Simulation summary

PBEsol ΔSCF on r2SCAN+rVV10 geometries gives a surface Ti atom (bonded to 5 O, and to F of the adsorbate; 1.3 Å below the adsorbate-free surface's top heavy atom; one of 2 alike) beside reacted F2 (split into 2 × F (on Ti)) on hydroxylated anatase TiO<sub>2</sub>(001) surface (4.7 terminal OH/nm²) (adsorption density 0.78 nm⁻²) (remark: its lab check passed, but had no case like this; the real surface's full reconstruction is left out; its calibration, in a metal, may not carry over; other products may be lower; less sure for a transition metal in a compound) an E<sub>B</sub>(Ti 2p3/2) (adsorbate-free surface E<sub>vac</sub> = 0, calibrated to one experimental line) of 463.05 eV.
RPBE ΔSCF on r2SCAN+rVV10 geometries predicts that a surface Ti atom (bonded to H and 8 Si; 0.1 Å below the adsorbate-free surface's top heavy atom) beside intact adsorbed W(NtBu)2(NMe2)2 on pristine (001) facet of C54-type TiSi<sub>2</sub> (adsorption density 0.64 nm⁻²) (remark: its lab check passed, but had no case like this; the thin slab distorts; the surface is metastable, as it has a lower form; partly dissociated, with a bond stretched by over 18%; its calibration, in a metal, may not carry over; a bond of the surface opens) has a Ti 2p3/2 BE (vs. E<sub>F</sub>, one-point calibration to experiment) of 453.60 eV.
RPBE ΔSCF on r2SCAN+rVV10 geometries gives a surface Ti atom (bonded to 9 Ti, and to O of the adsorbate; level with the adsorbate-free surface's top heavy atom) beside reacted EtOH (split into C2H5O (on Ti) and H (on Ti)) on bare Ti(0001) surface (adsorption density 0.84 nm⁻²) (remark: its lab check passed, but had no case like this; other products may be lower) a Ti 2p3/2 BE (vs. E<sub>F</sub>, one-point calibration to experiment) of 453.81 eV and a Ti 2p3/2 binding energy shift relative to the substrate peak of 0.07 eV.
r2SCAN ΔSCF on r2SCAN+rVV10 geometries predicts that a surface Ti atom (bonded to 5 N, and to O of the adsorbate; 0.2 Å above the adsorbate-free surface's top heavy atom) beside the adsorbed product of the step Ti(OiPr)4 → Ti(OiPr)3* + OiPr* on clean TiN(100) (adsorption density 0.86 nm⁻²) (remark: its lab check passed, but had no case like this; not fully relaxed in its magnetic state; its calibration, in a metal, may not carry over; the product may have lower forms) has a Ti 2p3/2 BE (vs. E<sub>F</sub>, one-point calibration to experiment) of 454.94 eV.